optB88-vdW predicts that the (001) surface of Ru4Ir4Ni in I4/mmm (7.5 Å film) has a work function φ of 5.17 eV.
HSE06 gives neutral Va_C (next to 6 Hf) in Hf3VC4 in Pm-3m (32-atom simulation cell) a density of electronic states g(E) within roughly 0.4 eV on either side of the Fermi level of 0.293 states/eV per atom.